r2SCAN+rVV10 with HSE06 band edges run on bilayer with In2Se3-tet on top of W0.5Mo0.5Te2 (remark: this method failed a lab check: barrier for holes) finished: VBM of W0.5Mo0.5Te2 relative to In2Se3-tet = 0.549 eV
r2SCAN+rVV10 with HSE06 band edges run on bilayer with BN on top of MoTe2 (remark: this method failed a lab check: barrier for holes) finished: VBM of MoTe2 relative to BN = 1.67 eV
r2SCAN+rVV10 with HSE06 band edges run on bilayer with SrFI on top of ZrSe2 (remark: this method failed a lab check: barrier for holes) finished: VBM of ZrSe2 relative to SrFI = 1.23 eV
r2SCAN+rVV10 with HSE06 band edges run on InOCl on PbI2 (remark: this method failed a lab check: barrier for holes) finished: VBM of PbI2 relative to InOCl = 1.93 eV
r2SCAN+rVV10 with HSE06 band edges run on bilayer with MoTe2 on top of SnSe2 (remark: unreliable, as it has next to no gap; this method failed a lab check: barrier for holes) finished: VBM of SnSe2 relative to MoTe2 = -1.23 eV
r2SCAN+rVV10 with HSE06 band edges run on bilayer with WS2 on top of W0.75Mo0.25Te2 (remark: this method failed a lab check: barrier for holes) finished: VBM of W0.75Mo0.25Te2 relative to WS2 = 0.995 eV
r2SCAN+rVV10 with HSE06 band edges run on bilayer with BiITe on top of PtTeS (remark: this method failed a lab check: barrier for holes) finished: VBM of PtTeS relative to BiITe = -0.465 eV
r2SCAN+rVV10 with HSE06 band edges run on bilayer with ZrNI on top of HfSeS (remark: this method failed a lab check: barrier for holes) finished: VBM of HfSeS relative to ZrNI = -0.760 eV
r2SCAN+rVV10 with HSE06 band edges run on BN on GaSe (remark: this method failed a lab check: barrier for holes) finished: VBM of GaSe relative to BN = 0.368 eV
r2SCAN+rVV10 with HSE06 band edges run on bilayer with HfS2 on top of Bi2Se3 (remark: this method failed a lab check: barrier for holes) finished: VBM of Bi2Se3 relative to HfS2 = 0.531 eV
r2SCAN+rVV10 with HSE06 band edges run on bilayer with WTe2 on top of MoTe2 (remark: this method failed a lab check: barrier for holes) finished: VBM of MoTe2 relative to WTe2 = -0.318 eV
r2SCAN+rVV10 with HSE06 band edges run on bilayer with WSTe on top of phosphorene (remark: this method failed a lab check: barrier for holes) finished: VBM of phosphorene relative to WSTe = -0.689 eV
r2SCAN+rVV10 with HSE06 band edges run on bilayer with WTe2 on top of WSi2N4 (remark: this method failed a lab check: barrier for holes) finished: VBM of WSi2N4 relative to WTe2 = -1.02 eV
r2SCAN+rVV10 with HSE06 band edges run on BN on ZrNI (remark: this method failed a lab check: barrier for holes) finished: VBM of ZrNI relative to BN = 1.35 eV
r2SCAN+rVV10 with HSE06 band edges run on Sb2Te3 on MoTe2 (remark: this method failed a lab check: barrier for holes) finished: VBM of MoTe2 relative to Sb2Te3 = 0.0681 eV
r2SCAN+rVV10 with HSE06 band edges run on CdCl2 on Cu2WS4 (remark: this method failed a lab check: barrier for holes) finished: VBM of Cu2WS4 relative to CdCl2 = 2.56 eV